Calculated properties

Calculations on Ti4ZnInP2 (space group P-6m2) with HSE yield a density of states within about 0.2 eV of the Fermi level of 0.401 states/eV per atom, a shear modulus (Hill average) of 63.35 GPa, a Young's modulus (Hill average) of 159.4 GPa, an elastic constant C11 of 181.6 GPa, an elastic constant C12 of 73.15 GPa and an elastic constant C13 of 75.70 GPa.
Calculations on AuMgCuZn (space group F-43m) with HSEsol yield a density of states within about 0.2 eV of the Fermi level of 0.224 states/eV per atom and a mean Fermi velocity of 14.69 10⁵ m/s.
With TM, we obtain for Zr2VZn (space group P4/mmm) (on the lattice of Ti2VZn) a density of states within about 0.2 eV of the Fermi level of 1.052 states/eV per atom and a mean Fermi velocity of 3.244 10⁵ m/s.
Calculations on V5Pt (space group Cmmm) (constrained to the Ta5Pt lattice) with GGA-PBEsol yield a density of states within about 0.2 eV of the Fermi level of 1.399 states/eV per atom, a spin polarisation near the Fermi level of 12.92 % and a largest spin moment on one atom of 0.785 μB.